crystal & case & theory & remark & oxygen-17 quadrupolar coupling C_Q [MHz] \\
\hline
a-InGaZnO₄ obtained at a quenching rate of 3 K ps⁻¹ & O atom (bonded to 1 In, 1 Ga and 1 Zn at 1.82 to 2.09 Å), quenched structure 5, no defects & LAK on r²SCAN geometries & such values missed their lab check; a learned potential made the glass & 5.36 \\